Simulation summary

Task: estimate the r2SCAN result for Si5GeN8 (Pm).
Answer: calculated smallest direct gap 4.843 eV

Task: estimate the PBEsol result for LuDyFe4 (F-43m).
Answer: lattice constant a 7.030 Å, density 10.72 g/cm³, mean distance to the nearest neighbour 2.628 Å, shortest distance from Dy to its first shell of neighbours 2.915 Å and longest distance from Dy to its first shell of neighbours 3.044 Å